First-principles data

## TiOsCoGa (F4̄3m, #216)
HSEsol results
remark: without LO-TO splitting
maximum zone-center phonon frequency (no LO-TO splitting): 288 cm⁻¹

## IrAg₇ (Fm3̄m, #225), (001) plane strained biaxially by +1.5%
CHGNet 0.3.0 (machine-learned potential) results
remark: without LO-TO splitting
maximum zone-center phonon frequency (no LO-TO splitting): 167 cm⁻¹

## TaIrRhZn (I4̄m2, #119), +1.5% uniaxial strain parallel to [001]
PET-OMat-S (machine-learned potential) results
remark: without LO-TO splitting
maximum zone-center phonon frequency (no LO-TO splitting): 193 cm⁻¹

## HfSi₂O₆ (Cm, #8)
r²SCAN results
remark: without LO-TO splitting
maximum zone-center phonon frequency (no LO-TO splitting): 910 cm⁻¹

## Li₂SrSiO₄ (I4̄2m, #121)
GGA-PBEsol results
remark: without LO-TO splitting
maximum zone-center phonon frequency (no LO-TO splitting): 857 cm⁻¹

## MgZn₃O₄ (P4̄m2, #115)
GGA-PBEsol results
remark: without LO-TO splitting
maximum zone-center phonon frequency (no LO-TO splitting): 595 cm⁻¹

## C₂F₄ (P2₁/c, #14)
DFT-LDA results
remark: without LO-TO splitting
maximum zone-center phonon frequency (no LO-TO splitting): 1893 cm⁻¹

## TiMoNiAl (F4̄3m, #216)
PET-OMat-S (machine-learned potential) results
remark: without LO-TO splitting
maximum zone-center phonon frequency (no LO-TO splitting): 307 cm⁻¹

## FrLuO₂ (P6₃/mmc, #194)
HSE03+SOC results
remark: without LO-TO splitting
maximum zone-center phonon frequency (no LO-TO splitting): 473 cm⁻¹

## Ba₂STe (P4/mmm, #123)
GGA-PBEsol results
remark: without LO-TO splitting
maximum zone-center phonon frequency (no LO-TO splitting): 135 cm⁻¹

## Na3MnH6 (R-3), -1.2% biaxial strain in the (11-20) plane
HSE results
remark: without LO-TO splitting
maximum zone-center phonon frequency (no LO-TO splitting): 1778 cm⁻¹

## MgZn₃Te₄ (P4̄m2, #115)
GGA-PBEsol results
remark: without LO-TO splitting
maximum zone-center phonon frequency (no LO-TO splitting): 291 cm⁻¹

## zinc blende MgSe, under an applied pressure of 1.5 GPa
PET-OMAD-S (machine-learned potential) results
remark: without LO-TO splitting
maximum zone-center phonon frequency (no LO-TO splitting): 280 cm⁻¹

## Mg₄ZnSe₅ (R3m, #160), under an applied pressure of 3 GPa
r²SCAN results
remark: without LO-TO splitting
maximum zone-center phonon frequency (no LO-TO splitting): 356 cm⁻¹

## CaSn₂As (P4/mmm, #123), constrained to the CaSn₂Sb lattice
SOGGA results
remark: without LO-TO splitting
maximum zone-center phonon frequency (no LO-TO splitting): 176 cm⁻¹

## Ga₃C (R3̄m, #166)
GGA-PBEsol results
remark: without LO-TO splitting
maximum zone-center phonon frequency (no LO-TO splitting): 403 cm⁻¹